DFT results

[DFT (r2SCAN)] TlKAs2O7 (P1): number of electrons in occupied 4s states per As atom = 0.6, As 4s-band center vs. VBM (occupied states) = -8.20 eV, number of electrons in occupied 4p states per As atom = 1.2, As 4p-band center vs. VBM (occupied states) = -4.27 eV, number of electrons in occupied 2p states per O atom = 5.0, O 2p-band center vs. VBM (occupied states) = -2.01 eV
[DFT (r2SCAN)] Al5GaMn4 (C2/m): intraband plasma frequency = 3.96 eV, RMS Fermi velocity = 4.74 ×10⁵ m/s, ρλ = 16.5 ×10⁻¹⁶ Ω m², lowest free-carrier plasma energy = 2.80 eV, ωp,max = 4.43 eV, ρ0λ along the best axis = 13.0 ×10⁻¹⁶ Ω m²
[r2SCAN+rVV10] TaAgS3 (P2_1/m): theoretical minimum direct band gap = 0.33 eV, theoretical energy gap including spin-orbit interaction = 0.34 eV
[DFT (r2SCAN)] Ru2WV3 (Cmmm): DOS at the Fermi level = 0.84 per eV per atom